Computed values

Formula, Space group, Case, Theory, Remark, Result
Sn₈Se₅STe₂, "F222, orthorhombic", on the lattice of Pb8Se5STe2, r²SCAN, -, calculated band gap 0.00 eV
CoRuNi₂Si₄, "P4mm, tetragonal", -, r²SCAN, "doubtful: the average over energy may be far from the value at the Fermi level itself, and can even change the other way", density of states within about 0.2 eV of the Fermi level 0.393 states/eV per atom
ordered Cd₀.₇₅Hg₀.₂₅Te, "Amm2, orthorhombic", -, r²SCAN, -, volume 35.3 Å³/atom
TiWRu₃Al₃, "Pmm2, orthorhombic", -, OFR2, -, formation energy -0.29 eV/atom
BaYAlO₄, "I4mm, tetragonal", -, r²SCAN, -, elastic Debye temperature 512.5 K
ZnPdAg3, Cm, -, HSE, doubtful: it includes the strain energy of another functional's geometry, formation energy -0.14 eV/atom
SrCrO₂, "P4/mmm, tetragonal", -, HSE, not the ground state, magnetic moment 1.00 μB/atom
C₁₈H₁₀Cl₂O₂Se₂, "P1̄, triclinic", -, r²SCAN+rVV10, -, calculated band gap 1.28 eV
Cs₂MnFeC₆N₆, "Fm3̄m, cubic", -, vdW-DF-cx, doubtful: it includes the strain energy of another functional's geometry, formation energy -0.19 eV/atom
Ga₂F₃, "C2/m, monoclinic", at 4 GPa, HSE, -, calculated band gap 3.02 eV
Ba₃Cu₄Sb₄, "C2/m, monoclinic", -, GGA-PBEsol, -, volume 25.7 Å³/atom
Zn₂Sb₂O₇, "C2/m, monoclinic", +2.4% uniaxial strain along [001], QSGW, -, calculated smallest direct gap 5.251 eV
Sc₃Pd₂In₄, "P6̄, hexagonal", -, HSE, -, formation energy -0.79 eV/atom
B2 CuY, -, -, PET-OMat-S (machine-learned potential), without LO-TO splitting, highest zone-center phonon 141 cm-1
Lu₃CoO, "R3̄c, rhombohedral", -, r²SCAN, -, volume 17.9 Å³/atom
Mo₂InGaO₈, "Imm2, orthorhombic", at 5 GPa, WC, -, density of states within about 0.4 eV of the Fermi level 0.367 states/eV per atom; spin polarisation near the Fermi level 36.11 %; largest spin moment on one atom 0.988 μB
ZrCu6Al, P4/mmm, -, LDA, -, density of states within about 0.2 eV of the Fermi level 0.576 states/eV per atom
Ba2Cu2PSbF2, P4mm, on the lattice of Ba2Cu2AsSbF2, LAK, -, density of states within about 0.2 eV of the Fermi level 0.337 states/eV per atom
Pd₅SnAs₂, "Immm, orthorhombic", -, HSE, -, density of states within about 0.2 eV of the Fermi level 0.352 states/eV per atom
Si2N2O, Cmc21, +2.4% shear strain between [100] and [001], HSE, -, calculated smallest direct gap 6.609 eV; energy relative to the unstrained cell 1.372 meV/atom; shear stress 1.546 GPa
Ti4FeAl5, P4/mmm, on the lattice of Mn4FeAl5, MN15-L, -, density of states within about 0.2 eV of the Fermi level 0.684 states/eV per atom
CdZn₄S₂Se₃, "I4̄m2, tetragonal", -, PET-OMat-S (machine-learned potential), without LO-TO splitting, highest zone-center phonon 297 cm-1
C₅H₆N₂O₅, "P1̄, triclinic", -, OFR2, -, calculated band gap 2.66 eV
Co₂FeNi₃, "P4/mmm, tetragonal", -, r²SCAN, -, density of states within about 0.2 eV of the Fermi level 0.651 states/eV per atom; spin polarisation near the Fermi level -62.04 %; largest spin moment on one atom 2.866 μB